Simulation summary

Q: What does DFT-PBEsol give for a film, in (001) orientation, of ThN (thorium mononitride) (approximately 13 Å thick, with Y on the outermost Th sites)?
A: The D(E) averaged from about 0.2 eV below to about 0.2 eV above EF is 0.218 states/eV per atom.

Task: estimate the DFT-PBEsol result for the (110) face of CrB4 (chromium tetraboride) (Immm) (4.9 Å thick).
Answer: D(E) averaged from about 0.2 eV below to about 0.2 eV above EF 0.505 states/eV per atom

Task: estimate the DFT-PBE result for the (11-20) face of CaMg (R-3m) (7.4 Å thick).
Answer: D(E) averaged from about 0.2 eV below to about 0.2 eV above EF 1.096 states/eV per atom

Q: What does DFT-PBEsol give for a film, in (010) orientation, of Al2BeNi3 (approx. thickness: 12 Å, orientation: {110} (parent cubic basis))?
A: The D(E) averaged from about 0.2 eV below to about 0.2 eV above EF is 0.497 states/eV per atom.